First-principles data

compound; space group; system; functional; e²qQ/h of ²⁷Al [MHz]; net spin within the atom's Voronoi cell [electrons]
alpha-Al₂O₃; -; niobium-on-aluminum substitution (NbAl), charge 0, spin 1, about C3 symmetry, nucleus: Al with 6 O at 1.82 to 1.99 Å, 3.24 Å from the atom with the most spin, mean of 3 alike; DD-PBE0 on HSE06 geometries; -3.56; 0.004
wurtzite AlN; P6₃mc; tungsten-on-aluminum substitution (WAl), charge +1, spin 1, about C3v symmetry, nucleus: Al with 4 N at 1.87 to 1.90 Å, 3.19 Å from the atom with the most spin, mean of 6 alike; DD-PBE0 on HSE06 geometries; 3.76; 0.011